Relaxed structures from a DFT study of CoH(PF3)2 adsorbed on Co/Si-terminated CoSi2(110)

They can include metastable forms and reference structures, such as a clean host or a free molecule. Learned potentials proposed many of the starting structures, and made any amorphous part.

A slab (Co31F6HP2Si60), relaxed in rev-vdW-DF2 with the first 54 atoms held:
100
Lattice="11.3475 0 0 -3.7825 10.6985 0 0 0 25" pbc="T T F"
Co 0 0 6
Si 6.935 0.446 6
Si 9.456 1.337 6
Co 5.043 1.783 6
Si 0.63 2.229 6
Si 3.152 3.12 6
Co -1.261 3.566 6
Si 5.674 4.012 6
Si 8.195 4.904 6
Co 3.783 5.349 6
Si -0.63 5.795 6
Si 1.891 6.687 6
Co -2.522 7.132 6
Si 4.413 7.578 6
Si 6.935 8.47 6
Co 2.522 8.915 6
Si -1.891 9.361 6
Si 0.63 10.253 6
Si 1.261 0.446 7.891
Co 8.195 0.892 7.891
Si 3.783 1.337 7.891
Si 6.304 2.229 7.891
Co 1.891 2.675 7.891
Si 8.826 3.12 7.891
Si 0 4.012 7.891
Co 6.935 4.458 7.891
Si 2.522 4.904 7.891
Si 5.043 5.795 7.891
Co 0.63 6.241 7.891
Si 7.565 6.687 7.891
Si -1.261 7.578 7.891
Co 5.674 8.024 7.891
Si 1.261 8.47 7.891
Si 3.782 9.361 7.891
Co -0.63 9.807 7.891
Si 6.304 10.253 7.891
Co 0 0 9.783
Si 6.935 0.446 9.783
Si 9.456 1.337 9.783
Co 5.043 1.783 9.783
Si 0.63 2.229 9.783
Si 3.152 3.12 9.783
Co -1.261 3.566 9.783
Si 5.674 4.012 9.783
Si 8.195 4.904 9.783
Co 3.783 5.349 9.783
Si -0.63 5.795 9.783
Si 1.891 6.687 9.783
Co -2.522 7.132 9.783
Si 4.413 7.578 9.783
Si 6.935 8.47 9.783
Co 2.522 8.915 9.783
Si -1.891 9.361 9.783
Si 0.63 10.253 9.783
Co 1.903 2.676 11.628
Co -0.629 9.803 11.634
Si 1.256 0.446 11.688
Co 8.187 0.892 11.652
Si 3.791 1.334 11.69
Si 6.287 2.229 11.689
Si 8.858 3.113 11.699
Si -0.006 4 11.69
Co 6.961 4.465 11.703
Si 2.52 4.92 11.681
Si 5.034 5.79 11.681
Co 0.591 6.241 11.66
Si 7.58 6.709 11.695
Si -1.296 7.575 11.726
Co 5.668 8.024 11.653
Si 1.272 8.464 11.693
Si 3.768 9.357 11.693
Si 6.311 10.264 11.684
Si 6.907 0.44 13.505
Si 9.485 1.349 13.497
Si 0.65 2.238 13.512
Si 3.138 3.117 13.521
Si 5.618 3.989 13.516
Si 8.175 4.891 13.526
Co 3.779 5.352 13.55
Si 4.394 7.575 13.514
Si 6.946 8.505 13.499
Si -1.891 9.379 13.516
Si 0.614 10.235 13.525
Co 0.004 0.014 13.565
Co 5.026 1.769 13.568
Co -1.23 3.548 13.589
Si -0.451 5.761 13.624
Si 1.885 6.683 13.556
Co 8.774 7.171 13.627
Co 2.522 8.916 13.569
Co -1.906 5.448 15.291
H 8.553 6.765 15.31
F 7.705 2.891 16.188
F -0.157 7.873 16.358
P 8.847 3.925 16.556
P -0.663 6.405 16.642
F 0.725 5.769 17.048
F 9.917 2.876 17.067
F 8.28 4.329 17.977
F -1.207 6.663 18.101

A slab (Co31F6HP2Si60), relaxed in rev-vdW-DF2 with the first 54 atoms held:
100
Lattice="11.3475 0 0 -3.7825 10.6985 0 0 0 25" pbc="T T F"
Co 0 0 6
Si 6.935 0.446 6
Si 9.456 1.337 6
Co 5.043 1.783 6
Si 0.63 2.229 6
Si 3.152 3.12 6
Co -1.261 3.566 6
Si 5.674 4.012 6
Si 8.195 4.904 6
Co 3.783 5.349 6
Si -0.63 5.795 6
Si 1.891 6.687 6
Co -2.522 7.132 6
Si 4.413 7.578 6
Si 6.935 8.47 6
Co 2.522 8.915 6
Si -1.891 9.361 6
Si 0.63 10.253 6
Si 1.261 0.446 7.891
Co 8.195 0.892 7.891
Si 3.783 1.337 7.891
Si 6.304 2.229 7.891
Co 1.891 2.675 7.891
Si 8.826 3.12 7.891
Si 0 4.012 7.891
Co 6.935 4.458 7.891
Si 2.522 4.904 7.891
Si 5.043 5.795 7.891
Co 0.63 6.241 7.891
Si 7.565 6.687 7.891
Si -1.261 7.578 7.891
Co 5.674 8.024 7.891
Si 1.261 8.47 7.891
Si 3.782 9.361 7.891
Co -0.63 9.807 7.891
Si 6.304 10.253 7.891
Co 0 0 9.783
Si 6.935 0.446 9.783
Si 9.456 1.337 9.783
Co 5.043 1.783 9.783
Si 0.63 2.229 9.783
Si 3.152 3.12 9.783
Co -1.261 3.566 9.783
Si 5.674 4.012 9.783
Si 8.195 4.904 9.783
Co 3.783 5.349 9.783
Si -0.63 5.795 9.783
Si 1.891 6.687 9.783
Co -2.522 7.132 9.783
Si 4.413 7.578 9.783
Si 6.935 8.47 9.783
Co 2.522 8.915 9.783
Si -1.891 9.361 9.783
Si 0.63 10.253 9.783
Co 8.188 0.889 11.629
Co 5.672 8.024 11.638
Co -0.628 9.806 11.644
Si 1.25 0.444 11.685
Si 3.798 1.334 11.693
Si 6.292 2.241 11.686
Co 1.901 2.676 11.651
Si 8.842 3.114 11.692
Si -0.017 3.99 11.697
Co 6.967 4.48 11.662
Si 2.529 4.911 11.68
Si 5.044 5.785 11.684
Co 0.603 6.238 11.704
Si 7.593 6.704 11.724
Si -1.292 7.59 11.697
Si 1.275 8.478 11.691
Si 3.773 9.358 11.692
Si 6.308 10.261 11.688
Si 6.949 0.46 13.517
Si 9.437 1.329 13.518
Si 0.597 2.223 13.493
Si 3.184 3.127 13.5
Co 3.792 5.349 13.546
Si -0.61 5.798 13.522
Si 1.949 6.711 13.512
Si 4.42 7.584 13.521
Si 6.933 8.486 13.505
Si -1.907 9.392 13.511
Si 0.63 10.246 13.528
Co 11.338 0.008 13.566
Co 5.044 1.772 13.565
Co 10.078 3.534 13.589
Si 5.682 4.001 13.559
Si 8.08 4.762 13.625
Co -2.509 7.2 13.628
Co 2.53 8.93 13.574
Co 9.407 5.441 15.29
H -2.071 7.02 15.312
F 1.024 4.549 16.17
F 6.532 6.237 16.367
P -0.509 4.65 16.555
P 7.842 5.399 16.643
F 7.15 4.035 17.04
F -0.682 3.173 17.096
F -0.303 5.349 17.958
F 8.111 5.926 18.106

A slab (Co31F6HP2Si60), relaxed in rev-vdW-DF2 with the first 54 atoms held:
100
Lattice="11.3475 0 0 -3.7825 10.6985 0 0 0 25" pbc="T T F"
Co 0 0 6
Si 6.935 0.446 6
Si 9.456 1.337 6
Co 5.043 1.783 6
Si 0.63 2.229 6
Si 3.152 3.12 6
Co -1.261 3.566 6
Si 5.674 4.012 6
Si 8.195 4.904 6
Co 3.783 5.349 6
Si -0.63 5.795 6
Si 1.891 6.687 6
Co -2.522 7.132 6
Si 4.413 7.578 6
Si 6.935 8.47 6
Co 2.522 8.915 6
Si -1.891 9.361 6
Si 0.63 10.253 6
Si 1.261 0.446 7.891
Co 8.195 0.892 7.891
Si 3.783 1.337 7.891
Si 6.304 2.229 7.891
Co 1.891 2.675 7.891
Si 8.826 3.12 7.891
Si 0 4.012 7.891
Co 6.935 4.458 7.891
Si 2.522 4.904 7.891
Si 5.043 5.795 7.891
Co 0.63 6.241 7.891
Si 7.565 6.687 7.891
Si -1.261 7.578 7.891
Co 5.674 8.024 7.891
Si 1.261 8.47 7.891
Si 3.782 9.361 7.891
Co -0.63 9.807 7.891
Si 6.304 10.253 7.891
Co 0 0 9.783
Si 6.935 0.446 9.783
Si 9.456 1.337 9.783
Co 5.043 1.783 9.783
Si 0.63 2.229 9.783
Si 3.152 3.12 9.783
Co -1.261 3.566 9.783
Si 5.674 4.012 9.783
Si 8.195 4.904 9.783
Co 3.783 5.349 9.783
Si -0.63 5.795 9.783
Si 1.891 6.687 9.783
Co -2.522 7.132 9.783
Si 4.413 7.578 9.783
Si 6.935 8.47 9.783
Co 2.522 8.915 9.783
Si -1.891 9.361 9.783
Si 0.63 10.253 9.783
Co 8.201 0.891 11.648
Co 0.62 6.239 11.632
Co 5.683 8.023 11.648
Co -0.632 9.812 11.64
Si 1.248 0.453 11.693
Si 3.817 1.342 11.725
Si 6.291 2.207 11.694
Co 1.931 2.675 11.662
Si 8.835 3.125 11.682
Si 0.001 3.994 11.681
Co 6.909 4.449 11.698
Si 2.53 4.915 11.691
Si 5.012 5.802 11.699
Si 7.582 6.686 11.689
Si -1.271 7.581 11.69
Si 1.266 8.47 11.688
Si 3.776 9.351 11.684
Si 6.318 10.257 11.693
Si 6.932 0.414 13.503
Si 9.465 1.338 13.517
Si 5.704 4.03 13.53
Si 8.245 4.922 13.521
Si -0.624 5.796 13.517
Si 1.88 6.68 13.509
Si 4.391 7.568 13.5
Si 6.956 8.475 13.509
Si -1.886 9.375 13.519
Si 0.641 10.24 13.51
Co 11.344 0 13.569
Co 5.1 1.747 13.625
Si 0.634 2.232 13.556
Si 2.976 3.155 13.623
Co -1.259 3.562 13.551
Co 3.755 5.368 13.59
Co -2.507 7.145 13.568
Co 2.521 8.903 13.565
H 5.334 2.159 15.307
Co 4.431 3.466 15.291
F 6.158 6.025 16.201
F 2.688 1.028 16.342
P 3.201 2.491 16.641
P 5.013 4.992 16.56
F 1.82 3.125 17.072
F 3.939 6.04 17.061
F 5.568 4.588 17.985
F 3.763 2.209 18.089

A slab (Co31F6HP2Si60), relaxed in rev-vdW-DF2 with the first 54 atoms held:
100
Lattice="11.3475 0 0 -3.7825 10.6985 0 0 0 25" pbc="T T F"
Co 0 0 6
Si 6.935 0.446 6
Si 9.456 1.337 6
Co 5.043 1.783 6
Si 0.63 2.229 6
Si 3.152 3.12 6
Co -1.261 3.566 6
Si 5.674 4.012 6
Si 8.195 4.904 6
Co 3.783 5.349 6
Si -0.63 5.795 6
Si 1.891 6.687 6
Co -2.522 7.132 6
Si 4.413 7.578 6
Si 6.935 8.47 6
Co 2.522 8.915 6
Si -1.891 9.361 6
Si 0.63 10.253 6
Si 1.261 0.446 7.891
Co 8.195 0.892 7.891
Si 3.783 1.337 7.891
Si 6.304 2.229 7.891
Co 1.891 2.675 7.891
Si 8.826 3.12 7.891
Si 0 4.012 7.891
Co 6.935 4.458 7.891
Si 2.522 4.904 7.891
Si 5.043 5.795 7.891
Co 0.63 6.241 7.891
Si 7.565 6.687 7.891
Si -1.261 7.578 7.891
Co 5.674 8.024 7.891
Si 1.261 8.47 7.891
Si 3.782 9.361 7.891
Co -0.63 9.807 7.891
Si 6.304 10.253 7.891
Co 0 0 9.783
Si 6.935 0.446 9.783
Si 9.456 1.337 9.783
Co 5.043 1.783 9.783
Si 0.63 2.229 9.783
Si 3.152 3.12 9.783
Co -1.261 3.566 9.783
Si 5.674 4.012 9.783
Si 8.195 4.904 9.783
Co 3.783 5.349 9.783
Si -0.63 5.795 9.783
Si 1.891 6.687 9.783
Co -2.522 7.132 9.783
Si 4.413 7.578 9.783
Si 6.935 8.47 9.783
Co 2.522 8.915 9.783
Si -1.891 9.361 9.783
Si 0.63 10.253 9.783
Co 8.184 0.89 11.628
Co 6.933 4.462 11.634
Si 1.229 0.453 11.699
Si 3.8 1.338 11.689
Si 6.295 2.232 11.69
Co 1.9 2.674 11.651
Si 8.83 3.12 11.688
Si -0.007 4.001 11.684
Si 2.536 4.908 11.693
Si 5.032 5.801 11.693
Co 0.636 6.24 11.653
Si 7.6 6.69 11.726
Si -1.276 7.556 11.694
Co 5.713 8.024 11.66
Si 1.27 8.475 11.681
Si 3.784 9.344 11.681
Co -0.656 9.8 11.703
Si 6.311 10.264 11.69
Si 6.949 0.449 13.521
Si 9.437 1.328 13.512
Si 0.602 2.217 13.498
Si 3.18 3.127 13.505
Si 5.69 4.03 13.525
Si 8.195 4.886 13.516
Si -0.642 5.76 13.499
Si 1.91 6.69 13.514
Si -1.87 9.374 13.525
Si 0.687 10.275 13.516
Co 11.316 0.018 13.589
Co 5.061 1.797 13.568
Co 10.083 3.553 13.565
Co 3.783 5.348 13.569
Co -2.469 7.094 13.626
Si 4.42 7.582 13.558
Si 6.755 8.503 13.626
Co 2.526 8.913 13.55
H -2.245 7.501 15.309
Co 8.213 8.817 15.291
F 2.386 0.677 16.183
F 6.466 6.392 16.36
P 6.976 7.858 16.646
P -2.535 10.339 16.555
F 0.178 0.687 17.074
F 5.593 8.496 17.062
F -1.96 9.932 17.972
F 7.529 7.595 18.1

A slab (Co31F6HP2Si60), relaxed in rev-vdW-DF2 with the first 54 atoms held:
100
Lattice="11.3475 0 0 -3.7825 10.6985 0 0 0 25" pbc="T T F"
Co 0 0 6
Si 6.935 0.446 6
Si 9.456 1.337 6
Co 5.043 1.783 6
Si 0.63 2.229 6
Si 3.152 3.12 6
Co -1.261 3.566 6
Si 5.674 4.012 6
Si 8.195 4.904 6
Co 3.783 5.349 6
Si -0.63 5.795 6
Si 1.891 6.687 6
Co -2.522 7.132 6
Si 4.413 7.578 6
Si 6.935 8.47 6
Co 2.522 8.915 6
Si -1.891 9.361 6
Si 0.63 10.253 6
Si 1.261 0.446 7.891
Co 8.195 0.892 7.891
Si 3.783 1.337 7.891
Si 6.304 2.229 7.891
Co 1.891 2.675 7.891
Si 8.826 3.12 7.891
Si 0 4.012 7.891
Co 6.935 4.458 7.891
Si 2.522 4.904 7.891
Si 5.043 5.795 7.891
Co 0.63 6.241 7.891
Si 7.565 6.687 7.891
Si -1.261 7.578 7.891
Co 5.674 8.024 7.891
Si 1.261 8.47 7.891
Si 3.782 9.361 7.891
Co -0.63 9.807 7.891
Si 6.304 10.253 7.891
Co 0 0 9.783
Si 6.935 0.446 9.783
Si 9.456 1.337 9.783
Co 5.043 1.783 9.783
Si 0.63 2.229 9.783
Si 3.152 3.12 9.783
Co -1.261 3.566 9.783
Si 5.674 4.012 9.783
Si 8.195 4.904 9.783
Co 3.783 5.349 9.783
Si -0.63 5.795 9.783
Si 1.891 6.687 9.783
Co -2.522 7.132 9.783
Si 4.413 7.578 9.783
Si 6.935 8.47 9.783
Co 2.522 8.915 9.783
Si -1.891 9.361 9.783
Si 0.63 10.253 9.783
Co 1.893 2.671 11.633
Co 0.641 6.242 11.628
Si 1.226 0.444 11.725
Co 8.19 0.893 11.652
Si 3.794 1.332 11.694
Si 6.289 2.225 11.693
Si 8.833 3.132 11.684
Si -0.005 4.012 11.688
Co 6.926 4.458 11.651
Si 2.53 4.901 11.69
Si 5.026 5.795 11.689
Si 7.597 6.679 11.699
Si -1.268 7.567 11.69
Co 5.7 8.032 11.704
Si 1.259 8.487 11.681
Si 3.773 9.357 11.681
Co -0.671 9.807 11.661
Si 6.319 10.276 11.694
Si 6.916 0.443 13.514
Si 9.467 1.373 13.499
Si 0.631 2.248 13.516
Si 3.135 3.103 13.525
Si 5.647 4.006 13.505
Si 8.223 4.916 13.499
Si -0.612 5.804 13.512
Si 1.877 6.684 13.522
Si 4.356 7.556 13.514
Si 6.916 8.458 13.523
Co 11.296 0.041 13.625
Co 5.043 1.784 13.569
Co -1.258 3.58 13.565
Co 3.765 5.335 13.568
Co -2.49 7.114 13.59
Co 2.517 8.919 13.55
Si -1.713 9.327 13.626
Si 0.623 10.249 13.558
Co -3.171 9.015 15.291
H 7.296 10.336 15.311
F 6.42 6.466 16.177
F 2.373 0.728 16.368
P 7.549 7.508 16.561
P -1.918 9.957 16.643
F -0.53 9.314 17.038
F 8.607 6.469 17.112
F 6.943 7.931 17.959
F -2.454 10.205 18.107
